{"formula": "ordered Ge0.75Si0.25", "sg": "C2/m, No. 12", "xc": "DFT-PBEsol", "volume per atom [A^3/atom]": 22}
{"formula": "HfSi3C4", "sg": "R3m, No. 160", "case": "on the lattice of TiSi3C4", "xc": "DFT-PBEsol", "remark": "without LO-TO splitting", "top zone-centre optical mode [1/cm]": 942}
{"formula": "RuNi3N", "sg": "C2/m, No. 12", "xc": "hybrid DFT (HSE06)", "theoretical electronic band gap [eV]": 0.0}
{"formula": "ordered AlTe0.5Se0.5", "sg": "R3m, No. 160", "xc": "GW (G0W0@PBE)", "theoretical electronic band gap [eV]": 1.7}
{"formula": "gamma-HMnO2", "sg": "P21/c, No. 14", "case": "+0.75% shear strain between [100] and [010]", "xc": "DFT (r2SCAN)", "net magnetization [μB per atom]": 0.0}
{"formula": "K2LaYTe4", "sg": "C2/m, No. 12", "xc": "DFT-PBEsol", "formation energy [eV/atom]": -1.4}
{"formula": "trigonal Te", "case": "+1.5% biaxial strain in the (10-10) plane, other dimensions held", "xc": "DFT-PBEsol", "wavenumber of the lowest-lying optical phonon at the Brillouin zone centre (negative if imaginary) [1/cm]": 76.57}
{"formula": "GeSb2Se2Te2", "case": "2D slab, +2.4% biaxial strain in its plane", "xc": "DFT (LDA)", "remark": "doubtful", "CBM depth below vacuum [eV]": 5.9}
{"formula": "CsTlPb2F6", "sg": "R3, No. 146", "xc": "mBJ", "theoretical electronic band gap [eV]": 4.9}
{"formula": "GeHg2SnO5", "sg": "P3m1, No. 156", "case": "at 4.5 GPa", "xc": "PBE+D3", "N(E) within ~0.2 eV of EF [states/eV per atom]": 0.156}
{"formula": "HfTaNb2N4", "sg": "P4/mmm, No. 123", "xc": "SevenNet-0 (machine-learned potential)", "remark": "without LO-TO splitting", "top zone-centre optical mode [1/cm]": 650}
{"formula": "NaMoS3", "sg": "Pm-3m, No. 221", "xc": "DFT (LDA)", "crystal density [g/cm^3]": 3.533, "⟨dNN⟩ [Å]": 2.522, "lattice parameter a [Å]": 4.659, "average of the 2 shortest interatomic distances from the S site [Å]": 2.329}
{"formula": "thortveitite-type Sc2Si2O7", "xc": "PET-OMat-S+D3(BJ) (machine-learned potential)", "wavenumber of the lowest-lying optical phonon at the Brillouin zone centre (negative if imaginary) [1/cm]": 134.8}
{"formula": "Mo3Ru5", "sg": "Pmm2, No. 25", "case": "-3% biaxial strain in the (001) plane", "xc": "DFT (r2SCAN)", "volume per atom [A^3/atom]": 14}
{"formula": "InAlP2", "sg": "P-4m2", "case": "+1% biaxial strain in the (001) plane", "xc": "B3PW91", "theoretical lowest direct band-gap energy E_dir [eV]": 2.753, "observed": "Al0.5In0.5P (alloy, F-43m): smallest direct gap = 2.61 eV (film, 6e+17 carriers per cm³, p-type cladding layer in laser structure, photoreflectance)"}
{"formula": "Si3Ge2Sn", "sg": "P3m1, No. 156", "xc": "DFT (LDA)", "remark": "doubtful", "elastic tensor component C44 [GPa]": 45.36, "Hill-averaged Poisson ratio": 0.384, "HV (empirical estimate) [GPa]": 2.778, "speed of sound (longitudinal, polycrystalline) [km/s]": 4.751, "vt (polycrystal) [km/s]": 2.062, "Debye characteristic temperature from elastic data [K]": 246.5}
{"formula": "Fe4Co3Ni", "sg": "Im-3m, No. 229", "xc": "DFT (LDA)", "net magnetization [μB per atom]": 2.0}
{"formula": "CoCu", "sg": "Pmm2", "xc": "PET-OMat-S (machine-learned potential)", "remark": "without LO-TO splitting", "top zone-centre optical mode [1/cm]": 271}
{"formula": "Ta2CrN3", "sg": "P-6m2, No. 187", "case": "at 4 GPa", "xc": "DFT-PBE", "N(E) within ~0.2 eV of EF [states/eV per atom]": 0.493}
{"formula": "ZnGaAlO4", "sg": "Imma, No. 74", "case": "+2.4% biaxial strain in the (001) plane", "xc": "GLLB-SC", "electron effective mass [m_e]": 0.33}
{"formula": "hcp Sc", "sg": "P63/mmc, No. 194", "xc": "PW91", "N(E) within ~0.2 eV of EF [states/eV per atom]": 1.992, "average vF [10⁵ m/s]": 2.361}
{"formula": "PbSnBr6", "sg": "R3", "xc": "PBE+D3", "electron effective mass [m_e]": 1.35}
{"formula": "SnBiSbTe4", "case": "2D slab, +1% uniaxial strain in its plane, at right angles to a shortest lattice vector", "xc": "HSE06@PBE", "ionization potential [eV]": 5.2}
{"formula": "ordered Sc0.75Ga0.25N", "sg": "I4/mmm, No. 139", "xc": "DFT-PBE", "incompressibility [GPa]": 195}
{"formula": "CdHgZnTe3", "sg": "Imm2, No. 44", "case": "+1.5% biaxial strain in the (001) plane", "xc": "DFT (r2SCAN)", "maximum first-shell bond length around tellurium [Å]": 2.842, "perpendicular strain ε⊥ along the (001) normal [%]": -1.934}
{"formula": "LaYAl2O6", "sg": "I-42m", "case": "-1% biaxial strain in the (001) plane", "xc": "DFT-PBE", "electron effective mass [m_e]": 0.66}
{"formula": "TiNiGeSi", "sg": "Pmn21, No. 31", "xc": "SevenNet-0 (machine-learned potential)", "remark": "without LO-TO splitting", "top zone-centre optical mode [1/cm]": 342}
{"formula": "TaBiV2O10", "sg": "P4, No. 75", "xc": "SevenNet-l3i5 (machine-learned potential)", "incompressibility [GPa]": 29}
{"formula": "GeTiO4", "sg": "Cmmm, No. 65", "xc": "rSCAN", "remark": "doubtful: it includes the strain energy of another functional's geometry", "formation energy [eV/atom]": -2.6}
{"formula": "WVF6Cl2", "sg": "Fm-3m", "xc": "DFT (LDA)", "maximum site-projected spin moment [Bohr magnetons]": 2.337}
{"formula": "Ti4NbN5", "sg": "R-3m", "xc": "DFT-PBEsol", "N(E) within ~0.2 eV of EF [states/eV per atom]": 0.393}
{"formula": "CaAu2O4", "sg": "I41/a", "xc": "DFT (r2SCAN)", "remark": "doubtful", "electron effective mass [m_e]": 2.56}